DFT results

CrPSe3S (space group C2/m, monoclinic), temperature: 300 K
functional: r2SCAN+rVV10
cubic anharmonic force as a percentage of the harmonic force at classical thermal displacements: 17
percentage share of four-phonon interactions in the scattering of heat-conducting phonons: 5
percentage of lattice thermal conductivity from wave-like tunnelling: 1

monticellite (calcium magnesium orthosilicate) (space group Pnma, orthorhombic), temperature: 300 K
functional: DFT (r2SCAN)
cubic anharmonic force as a percentage of the harmonic force at classical thermal displacements: 14
percentage share of four-phonon interactions in the scattering of heat-conducting phonons: 5
percentage of lattice thermal conductivity from wave-like tunnelling: 6

chalcopyrite AISe, temperature: 300 K
functional: r2SCAN+rVV10
cubic anharmonic force as a percentage of the harmonic force at classical thermal displacements: 24
percentage share of four-phonon interactions in the scattering of heat-conducting phonons: 45
percentage of lattice thermal conductivity from wave-like tunnelling: 22

Mg14NiCoO16 (space group Pmmm), at 600 K
functional: r2SCAN+U
cubic anharmonic force as a percentage of the harmonic force at classical thermal displacements: 19
percentage share of four-phonon interactions in the scattering of heat-conducting phonons: 9

MgCd2O3 (space group Cc, monoclinic), temperature: 300 K
functional: DFT (r2SCAN)
cubic anharmonic force as a percentage of the harmonic force at classical thermal displacements: 22
percentage share of four-phonon interactions in the scattering of heat-conducting phonons: 11
percentage of lattice thermal conductivity from wave-like tunnelling: 2

Sr2ZrO4 (space group Pbam, orthorhombic), temperature: 300 K
functional: DFT (r2SCAN)
cubic anharmonic force as a percentage of the harmonic force at classical thermal displacements: 16
percentage share of four-phonon interactions in the scattering of heat-conducting phonons: 7
percentage of lattice thermal conductivity from wave-like tunnelling: 6

BaCu2V2O8 (space group I-42d, tetragonal), temperature: 600 K
functional: DFT (r2SCAN)
cubic anharmonic force as a percentage of the harmonic force at classical thermal displacements: 21
percentage share of four-phonon interactions in the scattering of heat-conducting phonons: 14
percentage of lattice thermal conductivity from wave-like tunnelling: 54

MnPS4 (space group C2/m, monoclinic), temperature: 300 K
functional: r2SCAN+rVV10
cubic anharmonic force as a percentage of the harmonic force at classical thermal displacements: 16
percentage share of four-phonon interactions in the scattering of heat-conducting phonons: 6
percentage of lattice thermal conductivity from wave-like tunnelling: 1

Ba2Zr6BCl17 (space group I4/m), at 300 K
functional: r2SCAN+rVV10
cubic anharmonic force as a percentage of the harmonic force at classical thermal displacements: 17
percentage share of four-phonon interactions in the scattering of heat-conducting phonons: 17
percentage of lattice thermal conductivity from wave-like tunnelling: 23

SrCa2S3 (space group P-3m1, trigonal), temperature: 600 K
functional: DFT (r2SCAN)
cubic anharmonic force as a percentage of the harmonic force at classical thermal displacements: 25
percentage share of four-phonon interactions in the scattering of heat-conducting phonons: 18
percentage of lattice thermal conductivity from wave-like tunnelling: 5

LaBiO4 (space group C2/c, monoclinic), temperature: 300 K
functional: DFT (r2SCAN)
cubic anharmonic force as a percentage of the harmonic force at classical thermal displacements: 16
percentage share of four-phonon interactions in the scattering of heat-conducting phonons: 5
percentage of lattice thermal conductivity from wave-like tunnelling: 7

La(CN2)Br (space group P21/m), at 600 K
functional: DFT (r2SCAN)
cubic anharmonic force as a percentage of the harmonic force at classical thermal displacements: 21
percentage share of four-phonon interactions in the scattering of heat-conducting phonons: 15
percentage of lattice thermal conductivity from wave-like tunnelling: 15

Cd3(BO3)2 (space group Pnnm), at 300 K
functional: DFT (r2SCAN)
cubic anharmonic force as a percentage of the harmonic force at classical thermal displacements: 15
percentage share of four-phonon interactions in the scattering of heat-conducting phonons: 8
percentage of lattice thermal conductivity from wave-like tunnelling: 10

corundum-type dithulium trisulfide, temperature: 600 K
functional: DFT (r2SCAN)
cubic anharmonic force as a percentage of the harmonic force at classical thermal displacements: 26
percentage share of four-phonon interactions in the scattering of heat-conducting phonons: 11
percentage of lattice thermal conductivity from wave-like tunnelling: 6

Sr3Ga4O9 (space group P-1, triclinic), temperature: 600 K
functional: DFT (r2SCAN)
cubic anharmonic force as a percentage of the harmonic force at classical thermal displacements: 25
percentage share of four-phonon interactions in the scattering of heat-conducting phonons: 26
percentage of lattice thermal conductivity from wave-like tunnelling: 44

Dy3Au3Sb4 (space group I-43d), at 600 K
functional: DFT (r2SCAN)
cubic anharmonic force as a percentage of the harmonic force at classical thermal displacements: 28
percentage share of four-phonon interactions in the scattering of heat-conducting phonons: 10
percentage of lattice thermal conductivity from wave-like tunnelling: 19